r2SCAN+rVV10 with HSE06 band edges run on BiMgSr₂Sb (Cmc2₁, No. 36), vacancy on the antimony sublattice finished: spectral width of the emission at T = 300 K (e⁻ capture, initial q = +2) = 0.28 eV
r2SCAN with HSE06 band edges run on Sr4Hf3SnO12 (P-1), Hf vacancy, site 1b at 0 0 0.5 finished: number of singly occupied orbitals in the -3 charge state = 1, number of singly occupied orbitals in the -4 charge state = 0.00
r²SCAN run on Cr₂Cu₅O₁₀(100) (P1̄, No. 2), Cu-terminated, with O beneath finished: outward relaxation of surface Cu atoms relative to the slab center = -0.66 Å
r²SCAN run on K2Zn2Si8O19 (C2), (100) surface, ending in O over ZnSiO finished: γ_surf = 1.2 J/m2
r2SCAN with HSE06 band edges run on Na2Ga2GeO6 (C2/m), N on O's site, site 4i at 0.25 0 0.31 finished: spectral width of the emission at T = 300 K (e⁻ capture, initial q = 0) = 0.69 eV
r2SCAN with HSE06 band edges run on stannite Cu2HgGeS4 (I-42m), interstitial H, in the growth that favours it most finished: energy of defect formation with the Fermi level at the gap centre = 1.35 eV
DD-RSH-CAM run on CuY₃GeSe₇ (P6₃, No. 173), zirconium dopant on an yttrium site finished: (+/0) defect level above the top of the valence band = 1.76 eV, (+/0) defect level below the bottom of the conduction band = 0.56 eV
PBE0 run on alpha-alumina (R3̄c, No. 167), carbon dopant on an aluminum site paired with a nitrogen dopant on an oxygen site (remark: C_Al–N_O(+4) has rearranged away from the named sites) finished: binding energy of the complex for C(Al)⁺ + N(O)³⁺ → (C(Al)–N(O))⁴⁺ (isolated defects minus complex) = 2.73 eV
HSE06 run on Cd2TeSe (P-4m2), In on Cd's site finished: (+/0) defect level above the top of the valence band = 1.34 eV, (+/0) defect level below the bottom of the conduction band = 0.01 eV
r²SCAN run on Hf₀.₅Zn₀.₅Rh (Pm3̄m, No. 221), configurationally random alloy finished: formation energy = -0.8 eV/atom
HSE06 run on wurtzite gallium nitride, phosphorus interstitial migration, singly negative (remark: In r2SCAN a form with the displaced host atom further from the guest, or the host further rearranged, lies up to 0.5 eV below the lowest compact form; In earlier runs, with structures that HSE06 relaxed itself, its barrier was 1.66 eV, so r2SCAN's may not suit this or the later methods; this method missed its lab check) finished: (0 0 1) in-plane migration barrier = 1.46 eV
r2SCAN+rVV10 with HSE06 band edges run on ordered MgTe₀.₅S₀.₅ (P3m1, No. 156) finished: p-type pinning level above the valence band edge = -0.14 eV, n-type Fermi-level limit below the conduction band edge = -0.57 eV
r²SCAN run on Rh₂LaB₂C(101) (I4/mmm, No. 139), terminated by a half layer of La, with Rh beneath finished: outward relaxation of surface La atoms relative to the slab center = -0.26 Å
r2SCAN+rVV10 run on Al₃DyCl₁₂(101̄2) (P3₁12, No. 151), Cl-terminated, with 2 Cl beneath and, on the other side, Cl-terminated, with Cl and 2 Cl beneath finished: average surface energy = 0.21 J/m2, filled surface-state position with respect to the VB maximum = 1.03 eV, energy separation of unfilled surface states below the conduction-band bottom = 0.59 eV, tensile surface stress averaged over both faces and all in-plane directions = 0.0 N/m
r²SCAN run on In₄Mg₇Ba₃(010) (C2/m, No. 12), In4Mg7Ba3-terminated, with In4Mg7Ba3 beneath finished: WF = 3.3 eV
r2SCAN+rVV10 with HSE06 band edges run on PbC₁₂N₄H₁₀Br₂ (P1̄, No. 2), phosphorus dopant on a nitrogen site, Wyckoff position 2i (0.49, 0.56, 0.47), chemical potentials set by the decomposition products finished: formation energy in the 0 charge state with the Fermi level at the valence band maximum = 1.38 eV, formation energy in the -1 charge state with the Fermi level at the valence band maximum = 3.96 eV
r²SCAN run on rock-salt potassium fluoride, potassium vacancy migration, singly negative finished: barrier height for a single migration step of 3.76 Å (shortest jump length) = 0.71 eV
r2SCAN with HSE06 band edges run on Al₂BeSiN₄ (I4̄2m, No. 121), aluminum-on-silicon antisite defect, at the defect's most favorable μ limit (remark: further charges may be stable) finished: formation energy in the 0 charge state with the Fermi level at the valence band maximum = 2.65 eV, formation energy in the -1 charge state with the Fermi level at the valence band maximum = 3.55 eV
r2SCAN with HSE06 band edges run on chalcopyrite BeGeP₂, aluminum dopant on a germanium site, at the defect's most favorable μ limit finished: formation energy in the 0 charge state with the Fermi level at the valence band maximum = 0.93 eV, formation energy in the -1 charge state with the Fermi level at the valence band maximum = 0.99 eV
r2SCAN+U run on Mn₂Er₂O₇ pyrochlore(211), terminated by a half layer of ErMn, with 2 O beneath, from the bulk band edges (remark: 4f levels left out) finished: VBM depth below vacuum = 6.2 eV
r²SCAN run on orthorhombic TiGd₂O₅(001), O-terminated, with Gd beneath finished: local moment on the gadolinium atoms nearest the surface = 6.81 μB
r2SCAN+U run on SnCoF₆(011̄2) (R3̄, No. 148), terminated by a half layer of F, with 2 F and CoSn beneath finished: outward relaxation of surface F atoms relative to the slab center = 0.02 Å
r²SCAN run on NiLaSb₂(001) (P4/nmm, No. 129), terminated by a half layer of Sb, with La beneath finished: WF = 4.8 eV
r2SCAN with HSE06 band edges run on RhYLa₂O₆ (P2₁/c, No. 14), nitrogen dopant on an oxygen site, reduced coordinates (0.37, 0.21, 0.06), position 4e finished: number of singly occupied orbitals in the +1 charge state = 2, number of singly occupied orbitals in the 0 charge state = 1, number of singly occupied orbitals in the -1 charge state = 0.00